compound & case & theory & remark & electron affinity [eV] \\
\hline
ZrSSe & 2D sheet & RPBE & - & 5.04 \\
Pb2SSe & 2D sheet, strained +2% along both in-plane axes & revPBE & - & 3.09 \\
InSbSeTe2 & 2D sheet & HSE06 & doubtful & 4.69 \\
BiSb3Te6 & 2D sheet, strained +0.5% along both in-plane axes & HSE06 & - & 4.23 \\
In2SeS & 2D sheet & LDA & doubtful & 4.72 \\
CdH2O2 & 2D sheet & HSE06 & - & 1.69 \\
Sn2GeCdO4 & 2D sheet & PBEsol & doubtful & 3.07 \\
BiInSe2Te & 2D sheet, strained +0.5% along both in-plane axes & PBEsol & doubtful & 4.89 \\
BiSbBr6 & sheet & HSE06 & - & 3.98 \\
WMoS4 & 2D sheet, strained +0.75% along both in-plane axes & HSE06@PBE & - & 3.85 \\
GaSBr & sheet & HSE06 & - & 4.43 \\
InSbSe3 & 2D sheet, at the lattice parameters of BiSbSe3 & PBE & doubtful & 4.51 \\
W2MoS5Se & 2D sheet, ε_xx = +1%, other strain components zero, x ∥ shortest lattice vector & PBEsol & doubtful & 4.14 \\
GeBi2Te4 & sheet, +2% biaxial strain in its plane & r²SCAN & doubtful & 5.01 \\
MoSSe & 2D sheet, strained +2% along both in-plane axes & PBEsol & doubtful & 4.08 \\
MoW3Se8 & 2D sheet, strained +2% along both in-plane axes & r²SCAN & - & 4.11 \\